Calculated properties

## MoGeSi(010) slab [Fdd2], 6.6 Å thick
r2SCAN+rVV10 results
work function Φ: 4.32 eV

## CoNi2O3 [P-3m1]
PBEsol results
volume: 8.8 Å³/atom

## CSi$_{3}$(11-20) slab [P3m1], 5.1 Å thick
PBE results
surface energy per unit area: 0.90 J m-2

## TaNbSSe$_{3}$ [P3m1], Te replacing Se ($\mathrm{Te_{Se}}$) (site 2 of 6), 1/18 substitution
MACE-MPA-0 (machine-learned potential) results
remark: doubtful: it includes the strain energy of another functional's geometry
substitution energy: 0.74 eV